compound  case  functional  calculated band gap [eV]  experiment
zincblende ZnS  -1% biaxial strain in the (111) plane  HSEsol  3.26  unstrained ZnS (cubic, F-43m): band gap = 3.68 eV (298 K)